First-principles data

The initial uptake of (benzene)(1,3-cyclohexadiene)ruthenium after the inhibitor acetic acid (100 Pa; a layer with a one-molecule gap in each cell wherever it stays) on bare Ru(0001) surface relative to amorphous SiO₂ with 4.1 OH nm⁻² (precursor gas at 10 Pa) was studied in transition-state theory on rev-vdW-DF2//r2SCAN+rVV10 (no better than guessing on published processes) (remark: this method missed its lab check on sticking probabilities; first steps on ideal surfaces, not a film's selectivity; one patch of a glass that a learned potential made; the limits are for a further step that takes 1 s or no time; the slab has a lower form; this approach missed its lab check on selectivity; uptake on Ru(0001) is rough; uptake on SiO2 is rough), where its lower limit of log_10[R_uptake(Ru(0001))/R_uptake(SiO₂)] at 150 °C equals -12.1 and its upper bound of log_10(r_Ru(0001)/r_SiO₂), r = uptake rate, at 150 °C equals -3.3.